Simulation summary

low-density non-crystalline InGaZnO4 (mass density 5.24 g/cm³), O atom (bonded to 3 In and 1 Ga at 1.89 to 2.26 Å), quenched, defect-free, sample ID 6 / r2SCAN with semicore states (remark: such values missed their lab check; a learned potential made the glass) / oxygen-17 quadrupolar coupling C_Q: -2.40 MHz